First-principles data

C solute at the Σ5(310)[001] STGB in fcc Au, one solute atom per 0.54 nm² by DFT (r2SCAN) (remark: this method missed its lab check) => solute binding energy at the most stable site relative to an interstitial site in bulk Au, negative if bound -0.88 eV